Simulation summary

PH* dissociation to H* and P* on the Mo(110) surface by rev-vdW-DF2 (remark: this method missed its lab check) → reaction barrier measured from the adsorbed reactant 0.16 eV
pair of neutral S and Ga atoms in vacuum, lowest electronic state found, relative to the separated-atom limit by scalar-relativistic LDA (remark: not checked against measurements) → two-body interaction energy at 0.5 Å separation 964.7 eV, two-body interaction energy at 0.6 Å separation 534.6 eV, two-body interaction energy at 0.7 Å separation 298.2 eV, two-body interaction energy at 0.8 Å separation 175.0 eV, two-body interaction energy at 0.9 Å separation 107.9 eV, two-body interaction energy at 1 Å separation 68.51 eV
the aqueous cleavage of the Si-N bond of Si(NHSiH3)2F-NHSiH3 (a cluster model of silicon nitride) by NH3, 3 further explicit waters, etchant at 1 mol/L, associative path by LC-ωPBE-D3(BJ)/SMD//B3LYP-D4 (remark: this method missed its lab check) → relative Gibbs energy of intermediate 3 (adduct, 25 °C, separated reactants = 0) 47.9 kJ/mol, Gibbs free energy of the fourth transition state (Si-N bond cleavage) relative to the separated reactants at 25 °C 65.6 kJ/mol, Gibbs free energy change from the separated reactants to the product complex at 25 °C 2.9 kJ/mol
α-cristobalite SiO2(101) with 4.9 single silanols per nm², etch step (*O)3Si(NH2) + HCl(g) → (*O)3SiCl + NH3(g) (HCl replacing NH2), 1.63 nm² cell by r2SCAN+rVV10 (remark: not checked against measurements; a lower adsorbed state, with the proton already passed, may exist) → adsorption energy E_ads before reaction (negative = exothermic) -0.50 eV
cyclo[CH₂CH₂CH₂CH₂CH₂CH₂CH₂CH₂]_ads → cyclo[CH₂CH₂CH₂CH₂CH₂CH₂CH₂CH]_ads + H_ads at the iridium (211) surface by r2SCAN+rVV10//rev-vdW-DF2 (remark: the same calculation in rev-vdW-DF2 missed its lab check) → reaction barrier measured from the adsorbed reactant 0.30 eV, TS energy vs. gas-phase reactant -0.98 eV
scission of CO₂* into CO* and O* on the (100) face of the δ phase of Ni₂Si terminated by Ni (axes b < a < c) by harmonic transition-state theory on rev-vdW-DF2 (remark: this method missed its lab check on barriers) → log10 of the forward rate coefficient in s⁻¹ at 200 °C 7.6, log10 of the forward rate coefficient in s⁻¹ at 300 °C 8.6, log10 of the forward rate coefficient in s⁻¹ at 400 °C 9.2, log₁₀(k_−1/s⁻¹), reverse step, per site with θ = 1 for each reacting adsorbate, T = 300 °C -0.3, log10 of the reaction probability per gas-surface collision at 300 °C -3.8
bare hexagonal La2O3(0001), surface O atom (bonded to 3 La, and to Mo of the adsorbate; 0.1 Å below the adsorbate-free surface's top heavy atom) beside the adsorbed product of the step MoO2Cl2 → MoO2Cl* + Cl*, coverage 0.83 per nm² by r2SCAN ΔSCF on r2SCAN+rVV10 geometries (remark: its lab check passed, but had no case like this; the substrate's O line converged slowly; the product may have lower forms; a little less sure, as it converged slowly) → O 1s relative binding energy (substrate line set to zero) 0.38 eV, final-state contribution to the O 1s core-level shift relative to the substrate peak 0.16 eV
CHCO* → CH* + CO* on Ru(0001) by optB88-vdW//rev-vdW-DF2 (remark: not checked against measurements) → energy of reaction with all species adsorbed separately -0.99 eV
coherent Pt/ZrN(100) film-substrate system, with Pt strained to the bare substrate by rev-vdW-DF2 (remark: the same calculation in r2SCAN+rVV10 missed its lab check on wetting; the program warned about an electronic state; includes a change of the substrate itself) → average energy per atom to desorb the whole first monolayer as free atoms 5.15 eV
gas-phase reaction Ti2F8 → 2 TiF4 by optB88-vdW//PBE0-D3(BJ) (remark: not checked against measurements) → ΔH_diss at 298 K 22.1 kJ/mol
gaseous ClF, name: chlorine monofluoride by ωB97M-V//ωB97X-D3(BJ) → Cl 3p contribution to the orbital occupied by the extra electron at the optimized anion geometry 89 %, F 2p contribution to the orbital occupied by the extra electron at the optimized anion geometry 9 %, rms radius of the anion orbital holding the extra electron after geometry relaxation 1.3 Å
pair of neutral Si and Br atoms in vacuum, putative electronic ground state by scalar-relativistic r2SCAN → highest occupied molecular orbital energy at a separation of 0.5 Å -2.54 eV, highest occupied molecular orbital energy at a separation of 0.6 Å -2.67 eV, highest occupied molecular orbital energy at a separation of 0.7 Å -2.51 eV, highest occupied molecular orbital energy at a separation of 0.8 Å -2.55 eV, highest occupied molecular orbital energy at a separation of 0.9 Å -2.49 eV, highest occupied molecular orbital energy at a separation of 1 Å -2.44 eV
atomic N adsorbed on Co/Si-terminated CoSi(100) precovered with 9.4 SiCl per nm², A = 1.17 nm² by RPBE//rev-vdW-DF2 (remark: the same calculation in rev-vdW-DF2 missed its lab check on clean surfaces) → E_f (vs. NH₃(g), H₂(g)) 2.17 eV, ΔE_ads relative to the clean surface (positive = weaker adsorption) 0.99 eV
cubic tungsten (Im3̄m), free-standing 1.79 nm thick (110) film, 8 monolayers by RPBE on rescaled r2SCAN geometries (remark: this method missed its lab check on elements' work functions) → electron work function 4.66 eV
magnesium oxide, oxygen-site nitrogen next to a magnesium-site vacancy, charge -2, spin 1/2, about C4v symmetry, nucleus: Mg with 5 O at 2.05 to 2.18 Å and 1 N at 2.09 Å, 2.09 Å from the atom with the most spin, mean of 4 alike by DD-PBE0 on HSE06 geometries (remark: the isotropic part lacks core polarization) → ²⁵Mg isotropic hyperfine coupling constant 3.98 MHz, b(²⁵Mg) = (A∥ − a)/2 -0.23 MHz
the aqueous cleavage of the Si-Si bond of SiHF2-SiH3 (a cluster model of silicon) by HF, 3 further explicit waters, etchant at 1 mol/L, associative path by r2SCAN-D4/SMD//B3LYP-D4 (remark: this method missed its lab check) → ΔG(separated reactants → reactant complex) at 25 °C 22.3 kJ/mol, Gibbs free energy of the first transition state (Si-F bond formation and 2 H transfers) relative to the separated reactants at 25 °C 22.7 kJ/mol, ΔG(separated reactants → intermediate adduct) at 25 °C 8.8 kJ/mol, TS2 free energy referenced to the infinitely separated reactants (Si–Si bond rupture and H transfer, 25 °C) 69.1 kJ/mol, Gibbs free energy change from the separated reactants to the product complex at 25 °C -100.6 kJ/mol